Computed values

Task: estimate the r2SCAN+rVV10 result for single Sb atom on free-standing monolayer 1H-WSe2 with one Se of the top layer substituted by O (adsorbed from below).
Answer: Sb Bader charge 0.05 e, m_Hirshfeld(Sb) 2.71 μB, total spin moment of the cell 3 μB and d_min(Sb–Se) 3.65 Å

Task: estimate the r2SCAN+rVV10 result for one Sb atom on free-standing monolayer h-BN with a single N vacancy (where it lands from above).
Answer: Sb Bader charge 0.16 e, m_Hirshfeld(Sb) 0.00 μB, total spin moment of the cell 0 μB and d_min(Sb–B) 2.22 Å

Task: estimate the r2SCAN meta-GGA result for antimony on an arsenic site at an antiphase domain boundary lying on (110) in InAs (F-43m) (after shear displacement parallel to the boundary plane, starting from the ideal structure, defect charge q = 0).
Answer: Bader charge of Sb at the site nearest the fault plane -0.26 e, d_min(Sb–X) at the site nearest the fault plane, X = any neighboring atom 2.617 Å, Bader charge of Sb far from the fault -0.57 e, distance between Sb and its closest neighboring atom, far from the fault 2.782 Å and relaxation volume at a bulk-like site far from the fault plane 11.9 Å3

Q: What does DFT (PBEsol) give for (110) cleavage through a layer of substitutional Sb on Fe sites in Fe (Im-3m) (1 Sb per 4 primitive in-plane unit cells (planar density 4.55 × 10¹⁴ cm⁻²), electrically neutral cell, cleaved between layers initially 1.97 Å apart, Sb on the relaxed fracture surface)?
A: The net Bader charge of antimony is -0.07 e, the d_min(Sb-Fe) is 2.544 Å, the signed perpendicular distance Δz of Sb above the outermost atom of the host is 0.72 Å and the Sb magnetic moment is 0.05 μB.

Q: What does r2SCAN meta-GGA give for cleavage through a sheet of Sb on Al sites in the (111) plane of Al (Fm-3m) (3.63 Sb per nm² or 1 per 4 primitive cells of the plane, neutral cell, cut between atomic planes 2.30 Å apart, with Sb on the relaxed surface after cleaving)?
A: The net Bader charge of antimony is -0.80 e, the d_min(Sb-Al) is 2.967 Å and the signed perpendicular distance Δz of Sb above the outermost atom of the host is 0.98 Å.

Q: What does r2SCAN meta-GGA give for Sb on Rh's site at the top of the slip by 1/6[11-2] on (111) in Rh (Fm-3m)?
A: The Bader charge of Sb at the site nearest the fault plane is 0.70 e, the d_min(Sb–X) at the site nearest the fault plane, X = any neighboring atom is 2.671 Å, the Bader charge of Sb far from the fault is 0.72 e, the distance between Sb and its closest neighboring atom, far from the fault is 2.72 Å and the relaxation volume at a bulk-like site far from the fault plane is 5.5 Å3.

Task: estimate the r2SCAN meta-GGA result for (111) cleavage through a layer of substitutional Sb on Si sites in Si (Fd-3m) (1 Sb per 4 primitive in-plane unit cells (planar density 1.95 × 10¹⁴ cm⁻²), electrically neutral cell, cleaved between layers initially 2.36 Å apart, Sb on the relaxed fracture surface).
Answer: net Bader charge of antimony -0.08 e, d_min(Sb-Si) 2.579 Å, signed perpendicular distance Δz of Sb above the outermost atom of the host 0.62 Å and Sb magnetic moment 0.01 μB

Q: What does r2SCAN+rVV10 give for one Sb atom on free-standing graphene with a 21.8° tilt boundary of pentagons and heptagons (where it lands)?
A: The Sb Bader charge is 0.02 e, the m_Hirshfeld(Sb) is 2.85 μB, the total spin moment of the cell is 3 μB and the d_min(Sb–C) is 3.64 Å.

Task: estimate the r2SCAN meta-GGA result for Sb on W's site in amorphous WN (mean over sites) (remark: a learned potential made the glass).
Answer: Sb Bader charge 0.98 e, volume enclosed by the zero-flux surfaces around Sb 16.9 Å3, μ(Sb) 0.0 μB and distance from Sb to its nearest neighbor 2.12 Å

Q: What does r2SCAN meta-GGA give for Sb on N's site at the prismatic stacking fault on (11-20) in AlN (P63mc) (with a shift of 1/2[1-101], charge 0)?
A: The Bader charge of Sb at the site nearest the fault plane is -2.17 e, the d_min(Sb–X) at the site nearest the fault plane, X = any neighboring atom is 2.368 Å, the Bader charge of Sb far from the fault is -2.20 e, the distance between Sb and its closest neighboring atom, far from the fault is 2.362 Å and the relaxation volume at a bulk-like site far from the fault plane is 24.3 Å3.